r2SCAN-D4//ωB97X-D3(BJ) predicts that gaseous Ru(OH)2⁺ (quartet, cation of: dihydroxoruthenium) (remark: a ground state's spin is unsure) has a ΔE_elec (doublet − quartet) of 0.41 eV.
r2SCAN+rVV10 predicts that the reaction Si-OH + HCl → Si-Cl + H2O of one molecule with one Si-OH bond in SiO2 glass with six Si atoms per OH group (represented by Si36O75H6) (at one 1.62 Å bond picked as typical, with the attacked Si bonded to 4 O, and the leaving O to 1 H and 1 Si at an angle of 122° to the bond, with the molecule beside it, before it reacts) (remark: the glass is a bond-switching model) has a QTAIM charge of the attacked Si center of 3.26 e, a Bader charge on the leaving O atom of -1.48 e, an AIM charge on the chlorine atom from the reactant molecule of -0.36 e and a q_Bader(transferred H) of 0.36 e.
rev-vdW-DF2 gives the surface step HI* + O* → OH* + I* over Al-terminated Al3Ta(110) (remark: not checked against measurements) a ΔEr (each adsorbed species calculated separately) of -1.35 eV.
HSE gives the point defect Ru_Al in aluminum arsenide (AlAs) a maximum stable charge state of 1 e.